DFT results

ordered AlP0.5As0.5 [R3m, rhombohedral] / r²SCAN / direction-averaged hole mass mh (harmonic mean): 0.308 m0
Al2SeS, sheet, two layers, parallel, Se over a hollow / PET-OMAD-S+D3(BJ) (machine-learned potential) / bilayer E_bind per unit area: 0.421 J/m2
PtSe2, two-dimensional structure, two layers, parallel, Se over Pt / PBE+D3(BJ) / CBM depth below vacuum: 4.50 eV
AlBN2 [P3m1, trigonal] / HSE06 / calculated Eg: 5.50 eV
AlGa2BP4 [Pm, monoclinic] / r²SCAN / direction-averaged hole mass mh (harmonic mean): 0.320 m0
Ni2Pd2Co2FeMn [Pmmm, orthorhombic], 2 + 2 superlattice / PBEsol / cell volume per atom: 11.9 Å3/atom
TaO2F [P4/mmm, tetragonal] / PBEsol / cell volume per atom: 15.2 Å3/atom
Co6VTa [Cmme, orthorhombic], 2 + 2 superlattice / MACE-MPA-0 (machine-learned potential) / formation enthalpy: -0.12 eV atom⁻¹
HfZrV2Si2Ge2 [Pmm2], 2 + 2 superlattice / PBEsol / cell volume per atom: 15.9 Å3/atom
PbI2, two-dimensional structure, two layers, turned 180°, I over a deeper I / HSEsol / ionization potential: 6.94 eV
RhCu [R-3m, rhombohedral], 1 + 1 superlattice / PBEsol / direction-averaged Drude plasma frequency: 7.030 eV / Drude plasma frequency for light polarized in the basal plane: 7.506 eV / c-axis unscreened plasma energy: 5.965 eV / ρ × λ (directional average): 4.987 10⁻¹⁶ Ω m² / in-plane ρ0 × λ (⊥ c): 4.814 10⁻¹⁶ Ω m² / ρλ figure of merit for c-axis transport: 5.374 10⁻¹⁶ Ω m²
TiTaZr2Si4 [Pm, monoclinic], 2 + 2 superlattice / r²SCAN (remark: doubtful: it includes the strain energy of another functional's geometry) / formation enthalpy: -0.79 eV atom⁻¹
SnS2, two-dimensional structure, two layers, parallel, S over S / HSE06 / calculated Eg: 2.33 eV
ordered Hf0.5Ti0.5H2 [P4/nmm, tetragonal], 2 + 2 superlattice / PBEsol / calculated density: 8.254 g/cc / nearest-neighbor distance averaged over all atoms: 1.951 Å / lattice parameter a: 3.301 Å / lattice parameter c: 8.507 Å / average distance d_avg from Ti to the 8 nearest atoms: 1.924 Å / average distance d_avg from Hf to the 8 nearest atoms: 2.005 Å
CdHgZn2Se4 [P3m1], 2 + 2 superlattice / PET-OMat-S (machine-learned potential) / cell volume per atom: 26.9 Å3/atom
Pt3As [I4/mmm] / PBE / density of electronic states g(E) within roughly 0.4 eV on either side of the Fermi level: 0.565 states/eV per atom